Computed values

- InGaZnO<sub>4</sub> (amorphous, quench rate = 3 K/ps), In atom (bonded to 6 O; 3.92 Å from the defect) (the higher in coupling of 2 such) at an O vacancy holding one H (charge +1; as H on metal; the missing O was bonded to 2 In and 1 Ga; nearest metals Ga at 1.8 Å, In at 2.0 Å, In at 2.4 Å, Zn at 3.2 Å and Zn at 3.3 Å): r2SCAN meta-GGA (remark: such values missed their lab check, which had only other elements; a learned potential made the glass) ¹¹⁵In quadrupolar coupling constant C_Q 230 MHz, asymmetry η<sub>Q</sub> of the quadrupole coupling tensor 0.34